Simulation summary

HSE06+BSE gives CdHfO3 (R-3) (lattice parameters set to MgHfO3 values) a BSE refractive index at 589 nm of 2.165.
HSE06+BSE predicts that O6PbTa2 (P4/mmm) has a BSE refractive index at 589 nm of 2.499.
HSE06+BSE gives Al5InN6 (P31m) a BSE refractive index at 589 nm of 2.294.
G0W0+BSE gives ordered Mg0.25Zn0.75O (P-4m2) a BSE refractive index at 589 nm of 1.944.
HSE06+BSE gives La2O6PbTi (R-3) a BSE refractive index at 589 nm of 2.607.
When unstrained Ca2O4Si (β (larnite), P21/c) is measured, the refractive index is 1.715 (at 589 nm). HSE06+BSE predicts that K2NiF4-type Ca2O4Si (uniaxially strained by +2.4% along [110]) has a BSE refractive index at 589 nm of 1.965.
In experiments on unstrained MgSe (phase not stated), the refractive index is 2.48 (at 589 nm). G0W0+BSE predicts that MgSe (P42/mnm) ((100)-plane biaxial strain: -0.8%) has a BSE refractive index at 589 nm of 2.188.
HSE06+BSE predicts that InSbO3 (Pna21) has a BSE refractive index at 589 nm of 2.274.
In the lab, unstrained SiC (wurtzite, P63mc) shows a refractive index of 2.654. G0W0+BSE predicts that SiC (P3m1) (+1.5% biaxial strain in the (11-20) plane) has a BSE refractive index at 589 nm of 2.673.
HSE06+BSE gives Mg2O3Sr (Immm) a BSE refractive index at 589 nm of 1.901.
Experimentally, KO3Ta (Pm-3m) has a refractive index of 2.24 (cubic perovskite, single crystal, paraelectric phase). HSE06+BSE predicts that KO3Ta (Pm-3m) (Pm-3m starting model) has a BSE refractive index at 589 nm of 2.419.
HSE06+BSE gives As2B3N (Cmc21) a BSE refractive index at 589 nm of 3.068.